Simulation summary

Task: estimate the transition-state theory on rev-vdW-DF2//r2SCAN+rVV10 (no better than guessing on published processes) result for the initial uptake of isopropoxodimethylaluminium with no inhibitor on bare Co(0001) versus amorphous SiO2 with 4.1 OH per nm² (precursor at 10 Pa) (remark: this method missed its lab check on sticking probabilities; first steps on ideal surfaces, not a film's selectivity; one patch of a glass that a learned potential made; the reference surface relaxed to a lower form; the slab has a lower form; this approach missed its lab check on selectivity; uptake on SiO2 may be too high).
Answer: log10 of the uptake rate on Co(0001) over that on SiO2 (150 °C) 0.0, log10 of the uptake rate on Co(0001) over that on SiO2 (250 °C) 0.0 and log10 of the uptake rate on Co(0001) over that on SiO2 (350 °C) 0.0